First-principles data

H loss from BH₂N(C(CH₃)(NCH(CH₃)₂))(CH(CH₃)₂)* on Co(0001) to give BHN(C(CH₃)(NCH(CH₃)₂))(CH(CH₃)₂)* and H*; harmonic transition-state theory on r2SCAN+rVV10//rev-vdW-DF2 (remark: the same calculation in rev-vdW-DF2 missed its lab check on barriers; a lower, chelated state may have been missed; its magnetic state may differ from rev-vdW-DF2's); log10(k_f/s⁻¹) at 200 °C: 7.7; log10(k_f/s⁻¹) at 300 °C: 8.5; log10(k_f/s⁻¹) at 400 °C: 9.1
the reaction SiCl3OH* → SiCl2OH* + Cl* on Si-terminated Mo3Si(110) precovered with 11.8 O per nm², 1.35 nm² cell; optB88-vdW//rev-vdW-DF2 (remark: not checked against measurements; the surface itself rearranges; it may split as it lands; the layer rearranges into a lower form than its reference; the layer has a lower arrangement that the search missed); reaction energy at infinite separation of the adsorbed species: 0.06 eV
reactant complex of the gas-phase protolysis Hf(N(CH3)2)4 + (CH3)2NNH2 → Hf(CH3N(CH3)NH)(N(CH3)2)3 + HN(CH3)2, singlet state; ωB97X-D3(BJ); entropy change from the isolated reactants at 298 K and 1 bar: -190.5 J/(mol K); Hirshfeld partial charge summed over the first reactant's atoms: -0.21 e
step NH₃* + O* → NH₂* + OH* on Rh(111) with a preadsorbed O coverage of 11.9 nm⁻², slab area 1.01 × 10⁻¹⁴ cm² per cell; harmonic transition-state theory on rev-vdW-DF2 (remark: this method missed its lab check on clean surfaces' barriers); log10 of the forward reaction rate per site in s⁻¹ at unit coverages and 200 °C: -4.0; log10 of the forward reaction rate per site in s⁻¹ at unit coverages and 300 °C: -1.1; log10 of the forward reaction rate per site in s⁻¹ at unit coverages and 400 °C: 0.9; log10 of the backward rate constant in site⁻¹ s⁻¹ at 300 °C and unit coverages: 6.7